Simulation summary

Crystal; Case; Method; Remark; Total electron-impact ionization cross section at 70 eV [Å²]; Total electron-impact ionization cross section at 100 eV [Å²]; Total electron-impact ionization cross section at 200 eV [Å²]; Total electron-impact ionization cross section at 500 eV [Å²]; Total electron-impact ionization cross section at 1000 eV [Å²]
gaseous GaH3(NMe3); name: trihydrido(trimethylamine)gallium; binary-encounter-Bethe (BEB) theory on Hartree-Fock orbitals with an ωB97M-V threshold; not checked against measurements; 14.4; 14.0; 11.3; 6.78; 4.20
gaseous Te(OH)2; name: dihydroxotellurium; binary-encounter-Bethe (BEB) theory on Hartree-Fock orbitals with an ωB97M-V threshold; not checked against measurements; 7.99; 7.79; 6.25; 3.72; 2.27